Within RPBE ΔSCF on r2SCAN+rVV10 geometries, a Cl atom (in Cl4Ta; bonded to Ta, and to Ti of the surface; Cl-Ta 2.43 Å, Cl-surface Ti 2.43 Å; one of 2 alike) of reacted TaCl5 (split into Cl4Ta (on Si and Ti) and Cl (on Ti)) on bare C54-TiSi2(001) (coverage 0.64 per nm²) (remark: not checked against measurements; the thin slab distorts; the surface is metastable, as it has a lower form; other products may be lower) is found to have a ΔEB(Cl 2p3/2) + Φ(adsorbate-free surface), relative to the average over 5 Cl bonded to Ta in gaseous TaCl5 of -2.83 eV.
Within r2SCAN ΔSCF on r2SCAN+rVV10 geometries, a Cl atom (in AlClHO; bonded to Al) of the adsorbed product of the step O-AlMeCl* + H2O → O-AlCl(OH)* + CH4 (earlier: AlMe2Cl monomer binds at O-H and loses Me as CH4) on hydroxylated (-111) surface of monoclinic HfO2 with 2.3 terminal and 2.3 bridging OH groups per nm² (at a coverage of 0.76/nm²) (remark: not checked against measurements; the product may have lower forms) is found to have a Cl 2p3/2 core-level shift vs. gas-phase dimethylaluminum chloride (Cl bonded to Al) of -0.89 eV, an initial-state part of the Cl 2p3/2 shift (relative to Cl bonded to Al in gaseous AlMe2Cl) of -0.10 eV and a final-state (screening) part of the Cl 2p3/2 shift (relative to Cl bonded to Al in gaseous AlMe2Cl) of -0.79 eV.
A Cl atom (bonded to 3 Mo of the surface; one of 2 alike) of reacted TaCl5 (split into Cl3Ta (on Mo) and 2 × Cl (on Mo)) on clean Mo(110) (at a coverage of 0.89/nm²) was studied in PBEsol ΔSCF on r2SCAN+rVV10 geometries (remark: not checked against measurements; other products may be lower), where its ΔEB(Cl 2p3/2) + Φ(adsorbate-free surface), relative to the average over 5 Cl bonded to Ta in gaseous TaCl5 equals -1.72 eV.
A Cl atom (bonded to Si of the surface; one of 2 alike) of reacted ZrCl4 (split into Cl2Zr (on N and Si) and 2 × Cl (on Si)) on bare β-Si3N4(10-10) (coverage 0.76 per nm²) was studied in PBEsol ΔSCF on r2SCAN+rVV10 geometries (remark: not checked against measurements; other products may be lower), where its Cl 2p3/2 core-level shift (CLS) from the line of Cl bound to Zr in gas-phase ZrCl4 equals -0.73 eV.
A Cl atom (bonded to Ge, and to Ru of the surface) of intact adsorbed GeCl4 on Ru(0001) with a quarter monolayer of atomic oxygen adsorbed at hcp hollows in a (2×2) arrangement (at a coverage of 0.99/nm²) was studied in RPBE ΔSCF on r2SCAN+rVV10 geometries (remark: not checked against measurements; at best metastable, as a reacted form is lower), where its BE(Cl 2p3/2) + Φ(adsorbate-free surface) − BE(Cl 2p3/2, Cl bonded to Ge in GeCl4 gas) equals -1.90 eV.
Within RPBE ΔSCF on r2SCAN+rVV10 geometries, a Cl atom (in Cl2Ti; bonded to Ti, and to W of the surface; one of 2 alike) of the adsorbed product of the step TiCl3* → TiCl2* + Cl* (earlier: TiCl4 dissociates at its bond to Cl) on clean W(110) (at a coverage of 0.88/nm²) (remark: not checked against measurements; the product may have lower forms) is found to have a BE(Cl 2p3/2) + Φ(adsorbate-free surface) − BE(Cl 2p3/2, Cl bonded to Ti in TiCl4 gas) of -2.29 eV.
Within r2SCAN ΔSCF on r2SCAN+rVV10 geometries, a Cl atom (in Cl3Ti; bonded to Ti, and to Ga of the surface; one of 2 alike) of the adsorbed product of the step TiCl4 → TiCl3* + Cl* on bare (010) β-Ga2O3 (at a coverage of 0.73/nm²) (remark: not checked against measurements; the surface is metastable, as it has a lower form; the product may have lower forms) is found to have a Cl 2p3/2 core-level shift (CLS) from the line of Cl bound to Ti in gas-phase TiCl4 of -0.85 eV, an initial-state contribution to the Cl 2p3/2 core-level shift relative to Cl bonded to Ti in gas-phase TiCl4 of 0.17 eV and a final-state contribution to the Cl 2p3/2 core-level shift relative to Cl bonded to Ti in gas-phase TiCl4 of -1.02 eV.
A Cl atom (bonded to Mo; one of 2 alike) of intact adsorbed MoO2Cl2 on AlN(0001) with 3/4 ML of F (1 ML = one per top-layer Al atom) (at a coverage of 1.00/nm²) was studied in r2SCAN ΔSCF on r2SCAN+rVV10 geometries (remark: not checked against measurements; the slab has an unscreened polarization field; a bond of the surface opens; less sure, as electrons probably drifted into a level that the hole pulls down), where its Cl 2p3/2 core-level shift (CLS) from the line of Cl bound to Mo in gas-phase MoO2Cl2 equals -0.67 eV and its final-state contribution to the Cl 2p3/2 core-level shift relative to Cl bonded to Mo in gas-phase MoO2Cl2 equals -1.52 eV.
Within HSE06 ΔSCF on r2SCAN+rVV10 geometries, a Cl atom (bonded to Si, and to Zr of the surface; one of 2 alike) of intact adsorbed SiCl4 on clean monoclinic ZrO2(-111) surface (at a coverage of 0.75/nm²) (remark: not checked against measurements; at best metastable, as a reacted form is lower) is found to have a Cl 2p3/2 core-level shift (CLS) from the line of Cl bound to Si in gas-phase SiCl4 of -2.43 eV.
A Cl atom (in Cl3Si; bonded to Si; one of 3 alike) of the adsorbed product of the step Si-H* + SiCl4 → Si-SiCl3* + HCl on Si0.5Ge0.5(100)-(2×1) with the dangling bond of every dimer atom saturated by one H (at a coverage of 0.82/nm²) was studied in PBEsol ΔSCF on r2SCAN+rVV10 geometries (remark: not checked against measurements; one random arrangement of the alloy; the product may have lower forms), where its Cl 2p3/2 core-level shift (CLS) from the line of Cl bound to Si in gas-phase SiCl4 equals -2.35 eV.